Simulation summary

| Compound | Symmetry | Case | Theory | Result |
|---|---|---|---|---|
| Ga$_4$TeSe$_2$S | P3m1 | - | PBE+D3(BJ) | lattice parameter along the a axis 3.816 Å; c lattice constant 15.99 Å |
| PtPb4 | P4/nbm | (101) surface, 6.7 Å film | GGA-PBEsol | E$_{vac}$ − E$_F$ 3.89 eV |